First-principles data

iridium platinum palladium silicide Ir₂PtPdSi₄ (space group Pm) by GGA-PBEsol => D(E) averaged from about 0.2 eV below to about 0.2 eV above EF 0.169 states/eV per atom
VSnS₂Se₂, atomically thin sheet by PW91 => D(E) averaged from about 0.2 eV below to about 0.2 eV above EF 0.517 states/eV per atom, spin polarisation in the vicinity of the Fermi level 64.95 %, maximum site-projected spin moment 1.200 μ_B
TaHf₃Si₃Ge (space group Pm) by GGA-PBEsol (remark: doubtful: the cells may differ in a second way, such as a distortion that only some of them made, so their differences needn't come from the stated change) => D(E) averaged from about 0.2 eV below to about 0.2 eV above EF 0.388 states/eV per atom
hafnium platinum silicide Hf₄PtSi₃ (space group Pm), under biaxial strain of +1.5% in the (001) plane by GGA-PBEsol => D(E) averaged from about 0.2 eV below to about 0.2 eV above EF 0.593 states/eV per atom